{"formula": "otherwise H-saturated Si(001)(2×1)", "case": "reaction SiH2Br2(g) → SiH2Br* + Br* (dissociative adsorption) at neighbouring atoms of two dimers in one row (bare Si and bare Si), 2.36 nm² slab cell", "xc": "rev-vdW-DF2//r²SCAN+rVV10", "remark": "not checked against measurements", "adsorption energy before reaction (negative if bound) [eV]": -0.64, "reaction energy (from the separated reactants to the product) [eV]": -2.65}
{"formula": "bare Mo(110)", "case": "C atom (bonded to O and Co, and to 3 Mo of the surface; one of 2 alike) of intact adsorbed Co(CO)3(NO), coverage 0.89 per nm²", "xc": "RPBE ΔSCF on r²SCAN+rVV10 geometries", "remark": "its lab check passed, but had no case like this", "core-level C 1s binding energy (from the Fermi level, calibrated to one measured line) [eV]": 284.78}
{"formula": "a shorted capacitor of polar (Pca21) HfO2 (111) between Ru(0001) electrodes", "case": "6 cation planes thick, hcp Ru strained to fit the film, abrupt single-domain model, polarization counted from cubic fluorite, with 1/2 O removed and 1/2 F added for each outermost cation at its top interface, polarized away from the top interface", "xc": "PBEsol on r²SCAN+rVV10 geometries", "remark": "the same calculation in HSE06 missed its lab check", "electron barrier (interface that the polarization points away from) [eV]": 1.60, "electron barrier (interface that the polarization points toward) [eV]": 2.04, "hole barrier (interface that the polarization points away from) [eV]": 2.77, "hole barrier (interface that the polarization points toward) [eV]": 2.33}
{"formula": "the aqueous cleavage of the Hf-O bond of Hf(OH)3-OHf(OH)3 (a cluster model of HfO2) by water", "case": "6 further explicit waters, in pure water, hydrolysis", "xc": "r²SCAN-D4/SMD//B3LYP-D4", "remark": "this method missed its lab check; the metal has fewer neighbors than in many solids, so may react far more easily than its film; the metal may hold too few waters; ωB97M-V's barriers on metals are below measured ones; forms with a further bridge, which can be much lower, were left out", "Gibbs energy barrier at 25 °C (largest rise from the reactants or any minimum reached first) [kJ/mol]": 45.8, "log10 of the Eyring rate per bond in s⁻¹ (25 °C, in pure water)": 4.8}